P-doped amorphous SiO2 (PSG) with eight Si atoms for every P atom (simulation cell Si32P4O74), reaction Si-O + H2S → Si-SH + H-O of one molecule with one Si-O bond, at one 1.62 Å bond picked as typical, with the attacked Si bonded to 4 O, and the leaving O to 2 Si at an angle of 148° to the bond, before the molecule comes | r2SCAN+rVV10 (remark: the glass is a bond-switching model) | Bader charge of the attacked Si 3.28 e | Bader charge of the leaving O -1.64 e
amorphous Si4O5N2 network, reaction Si-O + HCl → Si-Cl + H-O of one molecule with one Si-O bond, at one 1.61 Å bond picked as typical, with the attacked Si bonded to 2 O and 2 N, and the leaving O to 2 Si at an angle of 167° to the bond, in the product | r2SCAN+rVV10 (remark: a learned potential made the glass) | Bader charge of the attacked Si 3.11 e | Bader charge of the leaving O -1.51 e | Bader charge of the molecule's Cl -0.75 e | Bader charge of the transferred H 0.67 e
hydrogenated amorphous SiC with 42 atomic percent hydrogen (simulated as Si40C44H60), reaction Si-C + CH3OH → Si-OCH3 + H-C of one molecule with one Si-C bond, at one 1.89 Å bond picked as typical, with the attacked Si bonded to 4 C, and the leaving C to 2 H and 2 Si at angles of 105°, 107° and 115° to the bond, with the molecule beside it, before it reacts | r2SCAN+rVV10 (remark: the glass is a bond-switching model) | Bader charge of the attacked Si 2.75 e | Bader charge of the leaving C -1.44 e | Bader charge of the molecule's O -1.17 e | Bader charge of the transferred H 0.58 e
organosilicate glass (SiCOH) with one methyl group to each Si (modelled as Si22C22O33H66), reaction Si-O + H2S → Si-SH + H-O of one molecule with one Si-O bond, at one 1.65 Å bond picked for a low product, with the attacked Si bonded to 3 O and 1 C, and the leaving O to 2 Si at an angle of 128° to the bond, with the molecule beside it, before it reacts | r2SCAN+rVV10 (remark: the glass is a bond-switching model) | Bader charge of the attacked Si 3.14 e | Bader charge of the leaving O -1.64 e | Bader charge of the molecule's S 0.06 e | Bader charge of the transferred H -0.03 e
a-SiO2 (normal density, bond-switching model), reaction Si-O + HBr → Si-Br + H-O of one molecule with one Si-O bond, at one 1.63 Å bond picked for a low product, with the attacked Si bonded to 4 O, and the leaving O to 2 Si at an angle of 133° to the bond, in the product | r2SCAN+rVV10 (remark: the glass is a bond-switching model) | Bader charge of the attacked Si 3.14 e | Bader charge of the leaving O -1.46 e | Bader charge of the molecule's Br -0.68 e | Bader charge of the transferred H 0.65 e
amorphous HfSiO4, reaction Si-O + CH3OH → Si-OCH3 + H-O of one molecule with one Si-O bond, at one 1.63 Å bond picked as typical, with the attacked Si bonded to 4 O, and the leaving O to 1 Si and 1 Hf at an angle of 137° to the bond, in the product | r2SCAN+rVV10 (remark: a learned potential made the glass; other bonds change too; the attacked bond doesn't fully break) | Bader charge of the attacked Si 3.24 e | Bader charge of the leaving O -1.47 e | Bader charge of the molecule's O -1.43 e | Bader charge of the transferred H 0.65 e
amorphous Si-O-C network in which 9% of the atoms are C and none are H (model stoichiometry Si42C10O64), reaction Si-C + H2S → Si-SH + H-C of one molecule with one Si-C bond, at one 1.94 Å bond picked for a low transition state, with the attacked Si bonded to 3 O and 1 C, and the leaving C to 4 Si at angles of 106°, 110° and 114° to the bond, with the molecule beside it, before it reacts | r2SCAN+rVV10 (remark: the glass is a bond-switching model) | Bader charge of the attacked Si 3.09 e | Bader charge of the leaving C -2.73 e | Bader charge of the molecule's S 0.07 e | Bader charge of the transferred H 0.00 e
amorphous Zn2SiO4 network, reaction Si-O + HCl → Si-Cl + H-O of one molecule with one Si-O bond, at one 1.63 Å bond picked for a low transition state, with the attacked Si bonded to 4 O, and the leaving O to 1 Si and 2 Zn at angles of 98° and 110° to the bond, in the product | r2SCAN+rVV10 (remark: a learned potential made the glass; other bonds change too; the molecule splits at another bond first) | Bader charge of the attacked Si 3.15 e | Bader charge of the leaving O -1.27 e | Bader charge of the molecule's Cl -0.74 e | Bader charge of the transferred H 0.59 e
H-containing amorphous SiOCN (11 at.% H, simulated as Si40O40N18C10H14), reaction Si-C + H2S → Si-SH + H-C of one molecule with one Si-C bond, at one 1.88 Å bond picked as typical, with the attacked Si bonded to 2 O, 1 N and 1 C, and the leaving C to 4 Si at angles of 105°, 111° and 122° to the bond, before the molecule comes | r2SCAN+rVV10 (remark: the glass is a bond-switching model) | Bader charge of the attacked Si 3.06 e | Bader charge of the leaving C -2.73 e